DFT results

| formula | symmetry | method | second-order elastic constant C44 [GPa] | second-order elastic constant C55 [GPa] | second-order elastic constant C66 [GPa] |
|---|---|---|---|---|---|
| orthorhombic DyMn₂ | Cmcm | DFT (r2SCAN) | 36.9 | 42.6 | 38.5 |
| MnPt3 | Cmmm | DFT (r2SCAN) | 114 | 67.5 | 106 |